Computed values

Formula & Space group & System & Functional & Remark & Result \\
\hline
baddeleyite (zirconia) & - & Mn-on-Zr substitution (Mn_Zr), charge -1, spin 2, about C1 symmetry, nucleus: Zr with 7 O at 2.05 to 2.28 Å, 3.13 Å from the atom with the most spin & r²SCAN on HSE06 geometries & not checked against measurements & ⁹¹Zr nuclear quadrupole coupling constant (NQCC) -24.1 MHz \\
HfZrO4 & Pc & Co on Hf's site, polar orthorhombic phase, Hf and Zr in alternate (001) planes, charge 0, spin 5/2, about C1 symmetry, nucleus: Zr with 7 O at 2.05 to 2.29 Å, 3.65 Å from the atom with the most spin & DFT-HSE06 & not checked against measurements; a lower, rearranged state exists & ⁹¹Zr nuclear quadrupole coupling constant (NQCC) 20.9 MHz; η_Q 0.56 \\